Simulation summary

Crystal & Case & Theory & Remark & Result \\
\hline
zincblende SiGe & substitutional silver on the silicon site, an ordered alloy, charge 0, spin 1/2, about Cs symmetry, nucleus: Si with 4 Ge at 2.37 to 2.41 Å, 2.37 Å from the atom with the most spin, mean of 2 alike & PBEsol on HSE06 geometries & not the lowest state that a search found; not HSE06's ground state; may be spin-contaminated; sensitive to the k-mesh & atomic spin population (Voronoi partitioning) 0.035 electrons \\
(01$\bar{1}$2) GaF$_{3}$ with one additional GaF$_{3}$ unit & reaction Ga* + 3 F* + 2 HBr(g) → GaFBr2(g) + 2 HF(g) at the added Ga atom (originally bonded to 6 F), in-plane supercell area: 2.01 nm2 & rev-vdW-DF2//r2SCAN+rVV10 & r2SCAN+rVV10 missed its lab check on which materials etch & net reaction energy per atom removed 1.10 eV \\